Simulation summary

## Hg₂Tl₂Se (R-3m)
HSE06 results
calculated electronic band gap Eg with SOC included: 0.00 eV

## Mg₂Zn₃Sn (P6₃/mmc)
r2SCAN results
calculated electronic band gap Eg with SOC included: 0.00 eV

## Mg₁₄AlSn (Amm2)
r2SCAN results
calculated electronic band gap Eg with SOC included: 0.00 eV

## Y₈IrAg₂ (C2/m)
r2SCAN results
calculated electronic band gap Eg with SOC included: 0.00 eV

## PdGa₃Sn (P2₁/m)
r2SCAN results
calculated electronic band gap Eg with SOC included: 0.00 eV

## Au4SnSb2 (C2/c)
HSE06 results
calculated electronic band gap Eg with SOC included: 0.00 eV

## RaPtH3 (C2/c)
HSE06 results
calculated electronic band gap Eg with SOC included: 0.00 eV

## Y2ScPt3Si4 (P-4m2)
r2SCAN results
calculated electronic band gap Eg with SOC included: 0.00 eV

## ScZr₂AuN (P4/mmm)
r2SCAN results
calculated electronic band gap Eg with SOC included: 0.00 eV

## RhPt₂Cu₈ (C2/m)
r2SCAN results
calculated electronic band gap Eg with SOC included: 0.00 eV

## Sb₂AsP (Pm)
r2SCAN+rVV10 results
calculated electronic band gap Eg with SOC included: 0.00 eV

## Ta₃H₂ (C2/m)
r2SCAN results
calculated electronic band gap Eg with SOC included: 0.00 eV

## Sc₆Bi₃Sb₂Te (C2/m)
r2SCAN+rVV10 results
calculated electronic band gap Eg with SOC included: 0.00 eV

## Ba2Pd4AuSn3 (P-4m2)
r2SCAN results
calculated electronic band gap Eg with SOC included: 0.00 eV

## TiV₂Ir (F-43m)
r2SCAN results
calculated electronic band gap Eg with SOC included: 0.00 eV

## SrCuThSe4 (P21/m)
r2SCAN+rVV10 results
calculated electronic band gap Eg with SOC included: 0.00 eV